At the harmonic transition-state theory on r2SCAN+rVV10//rev-vdW-DF2 level, the surface reaction HCHO* → HCO* + H* over Ru(0001) at a chd coverage of 1.9 per nm² (1.59 nm² cell, chd: 1,3-cyclohexadiene) (remark: the same calculation in rev-vdW-DF2 missed its lab check on clean surfaces' barriers; any barrier to entering the layer is left out) shows a common logarithm of the reaction probability per surface collision from the gas phase at 300 °C, layer blocking not included of 0.0.
At the r2SCAN+rVV10//rev-vdW-DF2 level, the reaction Ru(acac)3* → Ru(acac)2* + acac* on Al-terminated RuAl(100) precovered with 22.3 Ru per nm² (1.61 nm² cell, acac: acetylacetonate) (remark: the same calculation in rev-vdW-DF2 missed its lab check on clean surfaces' barriers; the barrier may be too high, as the path starts above the reactants' lowest state; may include the slab's own magnetism; the search may have missed a lower arrangement of the layer; the clean surface's value is doubtful; only an estimate, as no saddle converged; it binds differently on the clean surface) shows a ΔEa,app (covered − clean), with gas-phase reference states of -4.04 eV.
According to r2SCAN+rVV10, a surface O atom (bonded to 2 La, and to Al of the adsorbate; 0.1 Å below the adsorbate-free surface's top heavy atom; one of 2 alike) beside the adsorbed product of the step O-H* + O-AlMeCl* → (O)2AlCl* + CH4 (earlier: AlMe2Cl monomer binds at O-H and loses Me as CH4) on hydroxylated hexagonal La2O3(0001), with 10.0 OH per nm² (coverage 0.83 per nm²) (remark: one of several forms of this termination; the surface is metastable, as it has a lower form; the product may have lower forms) has a minimum O–La bond length of 2.39 Å, a largest bond length d(O–La) of 2.48 Å and an oxygen–aluminum bond distance to the adsorbate of 1.74 Å.
According to transition-state theory on rev-vdW-DF2//r2SCAN+rVV10, the reaction O-H* + AlBr3 → O-AlBr2* + HBr (first ligand exchange) on SiO2(101) (α-cristobalite, 4.9 single silanols/nm²) (1.63 nm² cell) (remark: r2SCAN+rVV10 missed its lab check on barriers; a lower path may exist) has a common logarithm of the rate coefficient in s⁻¹ for reaction from the adsorbed state at T = 100 °C of 4.2, a common logarithm of the rate coefficient in s⁻¹ for reaction from the adsorbed state at T = 200 °C of 5.8, a common logarithm of the rate coefficient in s⁻¹ for reaction from the adsorbed state at T = 300 °C of 6.9 and a common logarithm of the rate coefficient in s⁻¹ for reaction from the adsorbed state at T = 400 °C of 7.6.
At the DFT-r2SCAN level, an H on metal at an O vacancy holding two H (charge 0) in In-Ga-Zn oxide (amorphous, 3:2:1 metal atomic ratio) (remark: such values missed their lab check, which had only other elements; a learned potential made the glass; some sites include a lasting rearrangement of the glass) shows a magnitude of the ²H NQCC C_Q, 16-site average of 0.072 MHz, a minimum magnitude of the ²H quadrupolar coupling constant C_Q over 16 sites of 0.047 MHz, a magnitude of the ²H NQCC C_Q, highest of 16 sites of 0.106 MHz, a spread (1 s.d.) in the absolute value of the nuclear quadrupole coupling constant C_Q of ²H among 16 sites of 0.015 MHz, a mean abs(C_Q) of ²H over 3 sites coordinated by 1 Ga and 1 Zn of 0.081 MHz and a mean abs(C_Q) of ²H over 6 sites coordinated by 1 In and 1 Ga of 0.066 MHz.
At the r2SCAN+rVV10 level, the reaction NH3(g) + C2H5* → NH2* + C2H6(g) (exchange with a surface group; the molecule's H atom bonds to the surface group's C atom, and the rest of the molecule stays on the surface) at a surface Al atom on otherwise bare AlN(10-10) surface (a neighbouring N bears H, 1.23 nm² cell) (remark: its k-points omit Γ, so the gap may be too wide) shows a highest occupied level of the slab relative to the vacuum level before the reaction of -5.62 eV, a lowest unoccupied orbital energy of the unreacted slab on the vacuum scale of -2.31 eV and a post-reaction HOMO level of the slab relative to E_vac (any gaseous by-product removed) of -5.12 eV.
According to r2SCAN on HSE06 geometries, a pair made of silicon replacing zirconium and silicon replacing zirconium in monoclinic zirconium(IV) oxide (P2_1/c, #14) (charge -1, spin 1/2, about C1 symmetry, nucleus: Si with 4 O at 1.64 to 1.67 Å, part of the defect, 5.87 Å from the atom with the most spin) (remark: this charge is never the stable one; the isotropic part lacks core polarization) has an isotropic hyperfine constant a(²⁹Si) of 0.01 MHz and an anisotropic ²⁹Si hyperfine constant b (A∥ = a + 2b) of -0.05 MHz.
According to HSE06 ΔSCF on r2SCAN geometries, a random atom in In-Ga-Zn oxide (amorphous, 10:1:1 metal atomic ratio) (defect-free) (remark: not checked against measurements; a learned potential made the glass) has a ΔEB(Ga 2p) relative to the Ga average in the defect-free film (mean of 14 sites) of 0.02 eV, an Eb(Ga 2p, lowest of 14 sites) − Eb(Ga 2p, defect-free film mean) of -0.34 eV, a maximum ΔEB(Ga 2p) over 14 sites, referenced to the mean for Ga in the defect-free film of 0.46 eV, a 1-standard-deviation spread of the Ga 2p XPS chemical shift over 14 sites of 0.20 eV, an average Ga 2p binding energy shift of the 9 Ga atoms coordinated by 4 O, with respect to the Ga average in the defect-free film of 0.03 eV and an average Ga 2p binding energy shift of the 5 Ga atoms coordinated by 5 O, with respect to the Ga average in the defect-free film of 0.00 eV.
At the HISS level, a pair made of titanium replacing silicon and carbon replacing silicon in beta-trisilicon tetranitride (P6_3/m, #176) (net spin 1 μB at charge -1 and 0 μB at charge -2, in a metastable form at charge -1) (remark: the spin is unsure; a lower electronic state was found; such values missed their lab check) shows a lattice relaxation energy in charge state -1, starting from the relaxed structure of charge state -2 of 2.37 eV and a lattice relaxation energy in charge state -2, starting from the relaxed structure of charge state -1 of 2.41 eV.
At the DFT-r2SCAN level, Zn-Zr co-doped wurtzite AlN with 8.33% Zn and 8.33% Zr on the cation sites ((0001) film at +3% biaxial strain, one quasi-random Al40Zn4Zr4N48 cell, uniform polarization reversal through the layered hexagonal structure) (remark: the same calculation in r2SCAN+rVV10 missed its lab check; real films switch at far lower fields) shows an intrinsic coercive field from max. dE/dP along the path, forward switching of 19.2 MV/cm and a backward-switching intrinsic Ec, from the steepest gradient of the energy–polarization path of 19.6 MV/cm.
According to harmonic transition-state theory on optB88-vdW//rev-vdW-DF2, the reaction SiCl3I* → SiCl3* + I* on Si/Ti-terminated Ti5Si3(0001) (remark: the same calculation in rev-vdW-DF2 missed its lab check on barriers; the program warned about an electronic state; it probably has a faster way to split) has a log10(k1/s⁻¹), forward step, T = 200 °C of 9.8, a log10(k1/s⁻¹), forward step, T = 300 °C of 10.3, a log10(k1/s⁻¹), forward step, T = 400 °C of 10.6, a log10 kb (s⁻¹ per site, unit coverages) at 300 °C of -10.2 and a log10 γ at 300 °C, γ = reaction probability per gas-surface collision of 0.0.
According to B2GP-PLYP-D3(BJ)//ωB97X-D3(BJ), the gas-phase dissociative ionization e⁻ + CrO2(OH)(OiPr) → CrO2(OH) + OiPr⁺ (rearranged) + 2 e⁻ (remark: not checked against measurements; the double hybrid and the other functionals disagree; spin-contaminated) has a thermochemical threshold at 0 K of 11.67 eV.
According to PBEsol (partly with r2SCAN force constants) + T-matrix and Boltzmann transport, sodium replacing boron in zinc-blende boron monoarsenide (charge -2, Na relaxed off the site, like an interstitial beside a vacancy, no free-carrier scattering) (remark: the same calculation in r2SCAN missed its lab check on dopants that give free carriers; from a small supercell, whose images affect the defect strongly; rough, as a distortion around the defect is nearly unstable) has a defect concentration at which κ_latt(300 K) is 10% below its defect-free value of 3.2e+17 cm^-3 and a defect concentration at which κ_latt(300 K) is 50% below its defect-free value of 3.3e+18 cm^-3.
At the DFT-r2SCAN level, Al on Si's site next to interstitial C in diamond cubic Si (Fd-3m) (net spin 0 μB at charge +1 and 1 μB at charge 0, in a metastable form at charge 0) (remark: it has rearranged away from the named sites; the same atoms are lower as another defect; such values missed their lab check) shows a luminescence band width at 0 K for capture of an electron by the defect with charge +1 of 0.08 eV and an emission bandwidth at 0 K for hole capture by a center of charge 0 of 0.07 eV.
According to DD-PBE0 on HSE06 geometries, interstitial Au in wurtzite GaN (P63mc) (charge 0, spin 1/2, about C1 symmetry) has a net unpaired spin on all gold atoms combined of 0.01 electrons, a net unpaired spin on all gallium atoms combined of 0.51 electrons and a net unpaired spin on all nitrogen atoms combined of 0.48 electrons.
According to DD-PBE0, V_O in amorphous In-Hf-O (In:Hf = 5:1 at. ratio) (mean over sites) (remark: a learned potential made the glass; leaves out levels buried in the valence band, so may be too shallow; some of its traps are shallow in r2SCAN, and may ionise in a larger cell) has an occupied Kohn-Sham defect level with respect to the conduction band edge, charge 0 of -1.71 eV.
According to ωB97M-V/SMD//B3LYP-D4, the aqueous cleavage of the Si-Br bond of Si(SiH3)3-Br (a cluster model of silicon after a halogen's etch) by OH⁻ (4 further explicit waters, etchant at 1 mol/L, an alternative to the lowest path found, associative path) (remark: this method missed its lab check; rough, as a constrained structure stands in for a saddle) has a ΔG‡ at 25 °C (maximum rise in G from the reactants or any prior minimum) of 31.5 kJ mol⁻¹.
At the DFT-HSE06 level, a pair made of aluminum replacing germanium and aluminum replacing germanium in rutile germanium(IV) oxide (P4_2/mnm, #136) (charge -1, spin 1/2, about Cs symmetry, nucleus: O with 3 Ge at 1.89 to 1.90 Å, 2.66 Å from the atom with the most spin, mean of 2 alike) shows a ¹⁷O hyperfine coupling (Axx + Ayy + Azz)/3 of -2.62 MHz, a uniaxial hyperfine constant b of the oxygen-17 nucleus (A∥ = a + 2b) of -4.26 MHz, a CQ(¹⁷O) of 7.74 MHz, a η_EFG of 0.17, a local spin population from Voronoi analysis of 0.021 electrons and a Ns↑ − Ns↓ in the atom's PAW sphere of 0.001 electrons.
According to HSE06 on r2SCAN geometries, the 108 O atoms in amorphous In-Ga oxide (In:Ga = 1:5) (defect-free, quenched sample 7) (remark: such values missed their lab check; a learned potential made the glass) has a ¹⁷O C_Q magnitude averaged over all sites of 4.94 MHz, a mean abs(C_Q) of ¹⁷O (89 sites, O–metal CN = 3) of 5.36 MHz and a mean abs(C_Q) of ¹⁷O (19 sites, O–metal CN = 4) of 2.99 MHz.
According to DFT-PBEsol, the fcc Al Σ13 (510)[001] symmetric tilt grain boundary containing Si (one solute atom per 1.22 nm²) (remark: the same calculation in r2SCAN missed its lab check) has an E_seg at the most favorable segregation site, relative to a substitutional site in bulk Al (negative if bound) of -0.36 eV.
At the HSE06 on r2SCAN geometries level, substitutional Cu on the Al site at the Al-core 30° Shockley partial in aluminum monophosphide (F-43m, #216) (Burgers vector 1/6⟨112⟩, line along ⟨110⟩, glide plane (111), core structure: glide set, with its core atoms paired along the line, one defect per 15.5 Å of line) (remark: the same calculation in r2SCAN missed its lab check in Si) shows an Eb to the dislocation (Eb > 0 attractive), EF − E_VBM = 1.21 eV of 2.15 eV and an Eb to the dislocation (Eb > 0 attractive), EF − E_VBM = 2.28 eV of 0.12 eV.
According to r2SCAN+rVV10, one H2O molecule in borosilicate glass with four B to 15 Si (modelled as Si30B8O72) (at one cell's lowest site, centred 2.06 Å from the nearest atom of the undisturbed glass, closest contact O to B 1.70 Å, at rest) (remark: the glass is a bond-switching model) has a 7th highest harmonic normal-mode frequency of the gas species with the glass network fixed of 370 cm⁻¹, a 8th highest harmonic normal-mode frequency of the gas species with the glass network fixed of 270 cm⁻¹ and a 9th highest harmonic normal-mode frequency of the gas species with the glass network fixed of 230 cm⁻¹.
At the HSE06 ΔSCF on r2SCAN+rVV10 geometries level, a W atom (in F5W; bonded to 5 F, and to As of the surface) of the adsorbed product of the step WF6 → WF5* + F* on bare InAs(110) (coverage 0.64 per nm²) (remark: not checked against measurements; the product may have lower forms; less sure, as electrons probably drifted into a level that the hole pulls down; less sure for a transition metal in a compound) shows a W 4f7/2 binding energy shift relative to W bonded to 6 F in gas-phase WF6 of -6.02 eV.
According to PBEsol ΔSCF on r2SCAN+rVV10 geometries, a C atom (in C4H13N2Si; bonded to 3 H and N; one of 4 alike) of the adsorbed product of the step O-H* + SiH(NMe2)3 → O-SiH(NMe2)2* + HNMe2 on hydroxylated wurtzite ZnO(0001) (5.6 bridging OH/nm²) (coverage 0.92 per nm²) (remark: its lab check passed, but had no case like this; the slab has an unscreened polarization field; the slab's own field lowers the top's lines by roughly 0.2 eV against the substrate's; the product may have lower forms) has a C 1s BE (vs. E_vac of the adsorbate-free surface, one-point calibration to experiment) of 289.36 eV.